We ran rev-vdW-DF2 on NH adsorbed on the θ-phase CuAl₂ (101) surface, Al/Cu-terminated (1.41 nm² cell) (remark: not checked against measurements; the surface itself rearranges) and found that its adsorbate formation energy averaged over the layer, 10.7 nm⁻², with chemical potentials set by NH₃(g) and H₂(g) is -0.76 eV and its adsorbate formation energy averaged over the layer, 12.8 nm⁻², with chemical potentials set by NH₃(g) and H₂(g) is -0.73 eV.